First-principles data

When an O atom (bonded to 2 In and 1 Zn; 3.36 Å from the defect) at an O vacancy holding one H (charge +1; as H on metal; the missing O was bonded to 2 In and 1 Ga; nearest metals Ga at 1.7 Å, In at 2.1 Å, Zn at 3.3 Å, In at 3.4 Å and In at 3.6 Å) in amorphous InGaZnO4 of low density (4.75 g/cm³) is calculated with r2SCAN (remark: not checked against measurements; a learned potential made the glass; includes a lasting rearrangement of the glass; without the cell's charged background, about 0.2 eV higher per unit of positive charge; with the core hole its sign may differ), the initial-state O 1s binding-energy shift (relative to its element's mean in the defect-free film) is -0.23 eV and the initial-state O 1s binding-energy shift (relative to the same atom without the defect) is 0.06 eV.